{"formula": "Zr₄MoGe₃", "sg": "No. 162", "xc": "DFT (r2SCAN)", "formation energy [eV/atom]": -0.8}
{"formula": "Ti₃InO", "sg": "No. 63", "xc": "DFT (r2SCAN)", "shear modulus [GPa]": 65, "Young's modulus [GPa]": 169}
{"formula": "Y₂SnS₅", "sg": "No. 44", "xc": "DFT (r2SCAN)", "formation energy [eV/atom]": -1.7}
{"formula": "GeSiO₄", "sg": "No. 82", "xc": "hybrid DFT (HSE06)", "net magnetic moment [μB/atom]": 0.0}
{"formula": "Li₃LaI₆", "sg": "No. 12", "case": "wavelength: 193", "xc": "HSE06 with independent particles", "absorption coefficient at 193 nm on HSE06's bands [per μm]": 72.18, "electronic permittivity by independent particles on HSE06's bands": 4.07, "Abbe number on HSE06's bands": 19.2}
{"formula": "CuAu-type InGaAs₂", "case": "temperature: 300", "xc": "r²SCAN+rVV10", "lattice thermal conductivity along c at 300 K by the Boltzmann equation in r2SCAN [W/(m K)]": 18.62, "measured": "In0.5Ga0.5As (alloy, F-43m): thermal conductivity = 0.05 W/(cm K) (polycrystal, lattice part, minimum of the alloy series)"}
{"formula": "BSe", "sg": "R-3m", "xc": "optB86b-vdW", "density [g/cm³]": 4.57, "energy above competing phases [meV/atom]": 13}
{"formula": "orthorhombic I TiO₂", "xc": "hybrid DFT (HSE06)", "static dielectric constant": 30, "measured": "static permittivity = 78 (brookite)"}